First-principles data

formula & space group & system & theory & remark & result \\
\hline
In$_4$Sc$_2$TeS$_7$ & Pm & - & GAM & doubtful: it includes the strain energy of another functional's geometry & ΔH$_f$ -0.66 eV atom⁻¹ \\
Ta$_2$TiC$_2$ & C2/c & (110) facet, 8.8 Å thick film & DFT (r2SCAN) & - & density of states within about 0.2 eV of the Fermi energy 0.446 states/eV per atom \\
bismuth oxyselenide (Bi$_2$O$_2$Se) & I4/mmm & Fe incorporated on the Bi sublattice (Fe$_\text{Bi}$), 1 in every 10 substituted & DFT-LDA & doubtful: it includes the strain energy of another functional's geometry & substitution energy E$_{sub}$ 1.04 eV \\
VMo$_2$Se$_6$ & Cm & - & r2SCAN+D3(BJ) & - & average volume per atom 20.1 Å3/atom \\